{"formula": "Ca2Pd", "sg": "P-62m", "xc": "r²SCAN", "interband ε2 at 0.5 eV": 51, "interband ε2 at 0.75 eV": 49, "interband ε2 at 1 eV": 44, "interband ε2 at 1.25 eV": 27, "interband ε2 at 1.5 eV": 17, "interband ε2 at 2 eV": 10}
{"formula": "PtS₃Se₂Y₆", "sg": "C2/m", "xc": "r²SCAN", "interband ε2 at 3 eV": 2.9, "interband ε2 at 5 eV": 6.1}
{"formula": "AuCaGa", "sg": "Pnma", "xc": "r²SCAN", "interband ε2 at 0.5 eV": 70, "interband ε2 at 0.75 eV": 42, "interband ε2 at 1 eV": 28, "interband ε2 at 1.25 eV": 22, "interband ε2 at 1.5 eV": 15, "interband ε2 at 2 eV": 15}
{"formula": "L10 HgPt", "xc": "r²SCAN", "interband ε2 at 3 eV": 11, "interband ε2 at 5 eV": 9.5}